First-principles data

non-crystalline In-Ga oxide of metal composition In:Ga = 3:1, Ga atom (bonded to 6 O; 2.60 Å from the defect) at interstitial H (charge +1; as a hydroxyl; nearest metals In at 2.6 Å, Ga at 2.6 Å, Ga at 2.7 Å, In at 2.9 Å and In at 2.9 Å) by HSE06 on r2SCAN geometries (remark: such values missed their lab check; a learned potential made the glass) → ⁷¹Ga C_Q 15.0 MHz
amorphous In-Ga-Zn oxide (In:Ga:Zn = 1:4:1), Ga atom (with a share of the trapped electrons; neighbours O at 1.85, 1.87 and 1.92 Å; nearest metal In at 2.67 Å; 1.46 Å from the defect) at an O vacancy holding one H (charge -1; as H on metal; the missing O was bonded to 1 In, 1 Ga and 1 Zn; nearest metals Ga at 1.5 Å, In at 1.8 Å, Zn at 2.3 Å, In at 3.4 Å and Ga at 3.6 Å) by HSE06 on r2SCAN geometries (remark: such values missed their lab check; a learned potential made the glass; metals trap two of the electrons, and in HSE06 such forms are almost never as stable as charge +1) → ⁷¹Ga C_Q 13.5 MHz, EFG tensor asymmetry 0.47
non-crystalline In-Ga oxide of metal composition In:Ga = 1:1, Ga atom (bonded to 4 O at 1.82 to 1.94 Å), pristine, quenched model 8 by HSE06 on r2SCAN geometries (remark: such values missed their lab check; a learned potential made the glass) → ⁷¹Ga C_Q -15.7 MHz
a-Ga2O3, Ga atom (bonded to 6 O at 1.92 to 2.15 Å), pristine, quenched model 7 by r2SCAN (remark: such values missed their lab check; a learned potential made the glass) → ⁷¹Ga C_Q 18.4 MHz, EFG tensor asymmetry 0.60
non-crystalline Ga-Zn oxide of metal composition Ga:Zn = 5:1, Ga atom (bonded to 4 O; 3.61 Å from the defect) at an O vacancy (charge +2; the missing O was bonded to 3 Ga; nearest metals Ga at 1.9 Å, Ga at 2.6 Å, Ga at 2.8 Å, Ga at 3.0 Å and Ga at 3.0 Å) by r2SCAN (remark: such values missed their lab check; a learned potential made the glass; includes a lasting rearrangement of the glass) → ⁷¹Ga C_Q 18.3 MHz, EFG tensor asymmetry 0.86
amorphous In-Ga oxide (In:Ga = 1:2), Ga atom (bonded to 5 O at 1.84 to 2.11 Å), defect-free, quenched sample 7 by r2SCAN (remark: such values missed their lab check; a learned potential made the glass) → ⁷¹Ga C_Q 14.9 MHz, EFG tensor asymmetry 0.34
non-crystalline In-Ga oxide of metal composition In:Ga = 1:5, Ga atom (bonded to 4 O; 3.49 Å from the defect) at an O vacancy with one H 4.1 Å away (charge +1; as H on metal; the missing O was bonded to 3 Ga; the metals nearest to the vacant site are Ga at 2.2 Å, Ga at 2.6 Å, Ga at 2.9 Å, Ga at 3.1 Å and Ga at 3.1 Å) by HSE06 on r2SCAN geometries (remark: such values missed their lab check; a learned potential made the glass) → ⁷¹Ga C_Q -19.8 MHz
non-crystalline Ga-Zn oxide of metal composition Ga:Zn = 2:1, Ga atom (bonded to 4 O; 3.61 Å from the defect) at an O vacancy (charge +2; the missing O was bonded to 2 Ga and 1 Zn; nearest metals Zn at 2.6 Å, Zn at 3.0 Å, Ga at 3.1 Å, Ga at 3.2 Å and Ga at 3.6 Å) by HSE06 on r2SCAN geometries (remark: such values missed their lab check; a learned potential made the glass; the sign means little, as η is near 1) → ⁷¹Ga C_Q 9.5 MHz
low-density a-InGaZnO4 (ρ = 5.53 g/cm³), Ga atom (bonded to 4 O; 3.16 Å from the defect) at interstitial H (charge +1; as a hydroxyl; nearest metals Zn at 2.4 Å, Ga at 2.7 Å, Zn at 2.8 Å, Ga at 2.8 Å and Zn at 2.9 Å) by r2SCAN (remark: such values missed their lab check; a learned potential made the glass) → ⁷¹Ga C_Q 14.8 MHz, EFG tensor asymmetry 0.43
amorphous Ga-Zn oxide (Ga:Zn = 1:2), Ga atom (bonded to 4 O at 1.81 to 1.87 Å) (the lower in coupling of 2 such), defect-free, quenched sample 5 by r2SCAN (remark: such values missed their lab check; a learned potential made the glass) → ⁷¹Ga C_Q -11.5 MHz, EFG tensor asymmetry 0.87
amorphous Ga-Zn oxide (Ga:Zn = 1:5), Ga atom (bonded to 4 O at 1.83 to 1.87 Å), defect-free, quenched sample 4 by r2SCAN (remark: such values missed their lab check; a learned potential made the glass) → ⁷¹Ga C_Q -15.5 MHz, EFG tensor asymmetry 0.37
a-In–Ga–Zn–O with cation ratio In:Ga:Zn = 4:1:1, Ga atom (bonded to 4 O; to 5 O without the defect; 2.06 Å from the defect) at an O vacancy (charge +2; the missing O was bonded to 2 In and 1 Ga; nearest metals In at 2.0 Å, Ga at 2.1 Å, In at 2.7 Å, Zn at 3.1 Å and Ga at 3.1 Å) by LAK on r2SCAN geometries (remark: such values missed their lab check; a learned potential made the glass) → ⁷¹Ga C_Q 10.0 MHz
amorphous In-Ga-Zn oxide (In:Ga:Zn = 1:2:1), Ga atom (neighbours O at 1.83, 1.92, 1.94 and 1.99 Å; H at 1.70 Å; nearest metal Ga at 2.97 Å; 1.7 Å from the defect) at an O vacancy holding two H (charge 0; as two H on metals; the missing O was bonded to 2 In, 1 Ga and 1 Zn; nearest metals Zn at 2.1 Å, In at 2.2 Å, Ga at 2.3 Å, In at 2.4 Å and In at 3.3 Å) by HSE06 on r2SCAN geometries (remark: such values missed their lab check; a learned potential made the glass) → ⁷¹Ga C_Q -22.2 MHz, EFG tensor asymmetry 0.70
a-In–Ga–Zn–O with cation ratio In:Ga:Zn = 2:1:1, Ga atom (bonded to 5 O; 2.67 Å from the defect) at interstitial H (charge -1; as a hydroxyl; nearest metals Zn at 2.6 Å, Ga at 2.7 Å, In at 2.7 Å, In at 2.7 Å and Zn at 3.1 Å) by HSE06 on r2SCAN geometries (remark: such values missed their lab check; a learned potential made the glass; it may ionize in a larger cell; metals trap two of the electrons, and in HSE06 such forms are almost never as stable as charge +1) → ⁷¹Ga C_Q 15.0 MHz
a-In–Ga–Zn–O with cation ratio In:Ga:Zn = 3:2:1, Ga atom (with a share of the trapped electrons; neighbours O at 1.92, 1.95 and 2.04 Å; nearest metal In at 2.70 Å; 4.02 Å from the defect) at interstitial H (charge -1; as a hydroxyl; nearest metals Ga at 2.3 Å, In at 2.3 Å, In at 2.6 Å, In at 2.9 Å and Ga at 2.9 Å) by HSE06 on r2SCAN geometries (remark: such values missed their lab check; a learned potential made the glass; it may ionize in a larger cell; metals trap two of the electrons, and in HSE06 such forms are almost never as stable as charge +1) → ⁷¹Ga C_Q -20.7 MHz, EFG tensor asymmetry 0.73
a-In–Ga–Zn–O with cation ratio In:Ga:Zn = 2:3:1, Ga atom (bonded to 4 O; to 5 O without the defect; 2.49 Å from the defect) at an O vacancy holding two H (charge 0; as two H on metals; the missing O was bonded to 2 In and 2 Ga; nearest metals Ga at 2.2 Å, In at 2.3 Å, In at 2.4 Å, Ga at 2.5 Å and In at 3.4 Å) by r2SCAN (remark: such values missed their lab check; a learned potential made the glass; the sign means little, as η is near 1) → ⁷¹Ga C_Q 14.4 MHz, EFG tensor asymmetry 0.99
non-crystalline In-Ga oxide of metal composition In:Ga = 2:1, Ga atom (bonded to 5 O; 2.52 Å from the defect) at interstitial H (charge -1; as a hydroxyl; nearest metals Ga at 2.5 Å, In at 2.7 Å, In at 2.8 Å, In at 3.0 Å and In at 3.1 Å) by r2SCAN (remark: such values missed their lab check; a learned potential made the glass; it may ionize in a larger cell; metals trap two of the electrons, and in HSE06 such forms are almost never as stable as charge +1; includes a lasting rearrangement of the glass) → ⁷¹Ga C_Q 14.1 MHz, EFG tensor asymmetry 0.51
a-In–Ga–Zn–O with cation ratio In:Ga:Zn = 1:3:2, Ga atom (neighbours O at 1.81, 1.82 and 1.86 Å; H at 1.67 Å; nearest metal Zn at 2.85 Å; 1.67 Å from the defect) at an O vacancy holding one H (charge +1; as H on metal; the missing O was bonded to 2 Ga and 1 Zn; nearest metals Ga at 1.8 Å, Ga at 1.9 Å, Zn at 2.2 Å, Ga at 2.9 Å and Zn at 3.4 Å) by r2SCAN (remark: such values missed their lab check; a learned potential made the glass; the sign means little, as η is near 1) → ⁷¹Ga C_Q 12.5 MHz, EFG tensor asymmetry 0.96
a-In–Ga–Zn–O with cation ratio In:Ga:Zn = 1:1:2, Ga atom (bonded to 4 O; 2.97 Å from the defect) at an O vacancy (charge +2; the missing O was bonded to 2 Ga and 1 Zn; nearest metals Zn at 2.6 Å, Ga at 2.9 Å, Ga at 3.0 Å, Zn at 3.1 Å and Zn at 3.2 Å) by HSE06 on r2SCAN geometries (remark: such values missed their lab check; a learned potential made the glass; includes a lasting rearrangement of the glass) → ⁷¹Ga C_Q 24.4 MHz
a-In–Ga–Zn–O with cation ratio In:Ga:Zn = 2:1:2, Ga atom (bonded to 4 O; 3.62 Å from the defect) at an O vacancy holding one H (charge -1; as H on metal; the missing O was bonded to 1 In, 1 Ga and 1 Zn; nearest metals Ga at 1.8 Å, Zn at 1.9 Å, Zn at 2.5 Å, In at 2.7 Å and Ga at 3.6 Å) by LAK on r2SCAN geometries (remark: such values missed their lab check; a learned potential made the glass; it may ionize in a larger cell; metals trap two of the electrons, and in HSE06 such forms are almost never as stable as charge +1) → ⁷¹Ga C_Q 17.3 MHz